Q: What does HSE06 give for a Si vacancy near the SiO2/4H-SiC(1-100) interface (interface 1, 1.9 Å deep in SiC (4H polytype), site with C coordination number 4) (remark: one site in one model; a metastable level; this method missed its lab check)?
A: The Et − Ev (-1/-2), 4H-SiC is 2.44 eV, the ε(-1/-2) relative to the conduction band minimum of 4H-SiC, measured downward is 0.69 eV, the ε(-1/-2) − E_VBM, a-SiO2 is 4.59 eV and the (-1/-2) charge transition level below the CBM of amorphous SiO2 is 2.88 eV.